compound  system  method  remark  reactant adsorption energy (negative if bound) [eV]  energy of reaction ΔE$_r$ (reactants and products both separated) [eV]  energy change on going from infinitely separated reactants to surface-bound products, before any desorb [eV]  energy cost of releasing the product molecule from the surface into the gas phase [eV]
(101) face of α-cristobalite (SiO$_2$) bearing 4.9 single silanols (≡Si–OH) per square nanometre  reaction O-Ti(OEt)3* + H → O-Ti(OEt)2* + EtOH (ligand's removal by a hydrogen atom; following O-H* + Ti(OEt)4 → O-Ti(OEt)3* + EtOH; the grafted Ti is bonded to one O of the surface), calculated in a cell of 1.63 square nanometers  HSE06-D3(BJ)//r²SCAN+rVV10 with a ωB97M-V cluster correction  not checked against measurements  0.07  -0.74  -1.46  0.71